Computed values

crystal  symmetry  case  functional  remark  result
La2PdSi3  Fmmm  neutral La vacancy (next to 4 Pd and 8 Si), 24-atom cell  r2SCAN  -  density of states within about 0.4 eV of the Fermi level 0.357 states/eV per atom
D024 TiPd3  P63/mmc  substitutional barium impurity at the titanium site (site 2 of 2), 1 in 12  PBEsol  doubtful: the average over energy may be far from the value at the Fermi level itself, and can even change the other way  density of states within about 0.4 eV of the Fermi level 0.288 states/eV per atom
Ca8BiSb5  I-4  -  AM05  -  density of states within about 0.4 eV of the Fermi level 0.584 states/eV per atom
Li2CdLa3Pd3  Amm2  -  PBEsol  -  density of states within about 0.4 eV of the Fermi level 0.668 states/eV per atom; energy of mixing from LiLaPd and CdLaPd in the P-62m structure 2.469 meV/atom
Sc5Rh4Sn  P4/mmm  neutral tin-on-rhodium antisite (site 2 of 2), 40-atom cell  PBEsol  -  density of states within about 0.4 eV of the Fermi level 0.506 states/eV per atom
Ni4AlGe  Pmc21  neutral Ge vacancy, 24-atom cell  HSE06  -  density of states within about 0.4 eV of the Fermi level 0.403 states/eV per atom
NbCrP  P31m  -  r2SCAN+rVV10  -  density of states within about 0.4 eV of the Fermi level 0.696 states/eV per atom; largest spin moment on one atom 0.000 μB
BaPtGa  P213  -  optB88-vdW  -  density of states within about 0.4 eV of the Fermi level 0.606 states/eV per atom